Computed values

Within LC-ωPBE-D3(BJ)/SMD//B3LYP-D4, the aqueous cleavage of the Si-N bond of Si(NH2)F2-N(SiH3)2 (a cluster model of silicon nitride) by water (helped by NH3) (3 further explicit waters, etchant at 1 mol/L, associative path) (remark: this method missed its lab check; in ωB97M-V/SMD it lies below a neighboring minimum, so is no barrier from that side) is found to have a Gibbs free energy of TS2 (2 H transfers) relative to the separated reactants at 25 °C of 17.0 kJ mol⁻¹ and a G(TS5) − G(separated reactants) for H transfer at 25 °C of -25.9 kJ mol⁻¹.
Ge-H oxidation of Ge(GeH₃)F₂-H (Ge cluster model) by CH3COOOH(aq) (1 M etchant, +3 explicit H2O, multi-step oxidation) was studied in ωB97M-V/SMD//B3LYP-D4 (remark: this method missed its lab check; probably too high, as this functional overestimates saddles with a long O-O bond), where its ΔG‡ of TS2 for H transfer with O–H formation, Ge–H cleavage and O–O cleavage at 25 °C, measured from the separated reactants equals 126.8 kJ mol⁻¹.
Within r2SCAN-D4/SMD//B3LYP-D4, H₃PO₄ attack on the Si-O bond of Si(OH)₂-O in the Si(OH)₂O(SiH₂O)₃ ring, a cluster model of SiO₂, in water with H₃O⁺ present (3 additional explicit water molecules, 1 M preassociated etchant, associative pathway) (remark: this method missed its lab check; in ωB97M-V/SMD it lies below a neighboring minimum, so is no barrier from that side) is found to have a free energy of the hydrogen-transfer transition state TS2 with respect to the isolated reactants at 25 °C of 58.0 kJ mol⁻¹.
Within ωB97M-V/SMD//B3LYP-D4, the H₃PO₄-facilitated splitting of the Si–N linkage of Si(NHSiH₃)(NH₂)₂-NH₂ (a molecular model of silicon nitride) by water in aqueous media (3 extra explicit H2O, [etchant] = 1 M, associative pathway) (remark: this method missed its lab check) is found to have a Gibbs free energy of TS2 (2 H transfers) relative to the separated reactants at 25 °C of -10.4 kJ mol⁻¹ and a free energy of adduct intermediate IM3 with respect to the isolated reactants at 25 °C of -59.5 kJ mol⁻¹.
F⁻-mediated splitting of SiH₂(GeH₃)-GeH₃ (SiGe model cluster) at its Si–Ge bond under aqueous conditions (2 extra explicit H2O, [etchant] = 1 M, associative pathway) was studied in ωB97M-V/SMD//B3LYP-D4 (remark: this method missed its lab check; no saddle was found, so a constrained structure stands in for it; in ωB97M-V/SMD it lies below a neighboring minimum, so is no barrier from that side), where its ΔG‡(TS2) with respect to the separated reactants for Si–Ge bond scission at 25 °C equals 49.9 kJ mol⁻¹.
the HCl-mediated splitting of the Hf–O bond in the HfF₃-OSi(OH)₃ cluster model of hafnium silicate in aqueous media (explicit solvation by 3 extra waters, 1 molar etchant in preassociated form, bond from metal to entering group formed first) was studied in ωB97M-V/SMD//B3LYP-D4 (remark: this method missed its lab check; in ωB97M-V/SMD it lies below a neighboring minimum, so is no barrier from that side; includes the metal's uptake of water; the metal may hold too few waters; forms with a further bridge, which can be much lower, were left out), where its free energy of the hydrogen-transfer transition state TS2 with respect to the isolated reactants at 25 °C equals -74.7 kJ mol⁻¹.
the aqueous cleavage of the Si-O bond of Si(OH)-O at a corner of the cube Si8O12, whose other corners bear H (a cluster model of SiO2) by HF with H3O⁺ (3 further explicit waters, etchant at 1 mol/L, its parts already together, associative path) was studied in ωB97M-V/C-PCM//B3LYP-D4 (remark: this method missed its lab check; in ωB97M-V/SMD it lies below a neighboring minimum, so is no barrier from that side), where its ΔG‡ of the second TS (Si–O scission with H transfer, 25 °C) measured from the separated reactants equals 71.8 kJ mol⁻¹.
the aqueous cleavage of the Ge-Ge bond of Ge(OGeH3)(GeH3)2-GeH3 (a cluster model of germanium under its native oxide) by HF (explicit solvation by 3 extra waters, 1 molar etchant, direct channel, not via an adduct) was studied in ωB97M-V/SMD//B3LYP-D4 (remark: this method missed its lab check; in ωB97M-V/SMD it lies below a neighboring minimum, so is no barrier from that side), where its free energy of the hydrogen-transfer transition state TS2 with respect to the isolated reactants at 25 °C equals 121.4 kJ mol⁻¹.
Within r2SCAN-D4/SMD//B3LYP-D4, aqueous Si-Br bond hydrolysis in the halogen-etched Si model cluster Si(SiH₃)₃-Br (1 extra explicit H2O, pure water, associative mechanism) (remark: this method missed its lab check; no saddle was found, so a constrained structure stands in for it) is found to have a ΔG‡ of the second TS (Si–Br scission with H transfer, 25 °C) measured from the separated reactants of 64.3 kJ mol⁻¹.
Within PBE0-D3(BJ)/SMD//B3LYP-D4, F⁻-mediated splitting of GeH(SiH₃)₂-OH (SiGe model cluster) at its Ge–O bond under aqueous conditions (3 extra explicit H2O, [etchant] = 1 M, associative pathway) (remark: this method missed its lab check; in ωB97M-V/SMD it lies below a neighboring minimum, so is no barrier from that side) is found to have a G_rel of the second TS (Ge–O bond rupture with 2 H transfers, 25 °C, isolated reactants = 0) of 83.5 kJ mol⁻¹.
the aqueous wet-etch step in which HF breaks the Si-Cl bond of SiH(SiH₃)₂-Cl (a cluster model for silicon previously etched with a halogen) (3 extra explicit H2O, [etchant] = 1 M, associative pathway) was studied in ωB97M-V/SMD//B3LYP-D4 (remark: this method missed its lab check; in ωB97M-V/SMD it lies below a neighboring minimum, so is no barrier from that side), where its free energy of the hydrogen-transfer transition state TS2 with respect to the isolated reactants at 25 °C equals -0.3 kJ mol⁻¹.
Within LC-ωPBE-D3(BJ)/SMD//B3LYP-D4, HF-induced Si–Si bond breaking in the water-solvated silicon model cluster SiF₃-SiF₃ (3 extra explicit H2O, [etchant] = 1 M, associative pathway) (remark: this method missed its lab check; no saddle was found, so a constrained structure stands in for it) is found to have a Gibbs free energy of TS2 (Si–Si bond cleavage) relative to the separated reactants at 25 °C of 55.6 kJ mol⁻¹.